BaMg3TiN4 (Cm), conduction electrons by r2SCAN+SOC => Seebeck coefficient at 900 K (doping 1e+18 per cm³) -788 μV/K, Seebeck coefficient at 900 K (doping 1e+19 per cm³) -589 μV/K, Seebeck coefficient at 900 K (doping 1e+20 per cm³) -391 μV/K, Seebeck coefficient at 900 K (doping 1e+21 per cm³) -197 μV/K
Mg2TeSe (Cm) by r2SCAN+rVV10 => mean phonon frequency (Mg) 238 cm-1, mean phonon frequency (Te) 95 cm-1, mean phonon frequency (Se) 131 cm-1